Simulation summary

| crystal | symmetry | theory | result |
|---|---|---|---|
| Mg6ZnGa | I4/mmm | r2SCAN | free-carrier plasma energy without interband screening 7.76 eV; minimum unscreened ħω_p over polarizations 7.68 eV; lowest bulk plasmon energy 11.70 eV; Q_LSP (−ε′/ε″) at 633 nm 2.3; percentage of solar radiation absorbed by an opaque slab 12 %; visible light transmittance of a 10 nm film 19 % |
| SrLaGa4 intermetallic | Immm | r2SCAN | average QTAIM atomic volume of Sr 20.2 Å3; average QTAIM atomic volume of La 24.9 Å3; average QTAIM atomic volume of Ga 25.7 Å3 |
| Rh2CrGe | P4/mmm | HSE06 | theoretical energy gap 0.00 eV |
| BaCoF5 (barium cobalt fluoride) | C2/m | r²SCAN+U | NN Co–F separation 1.83 Å; NN Ba–F separation 2.75 Å |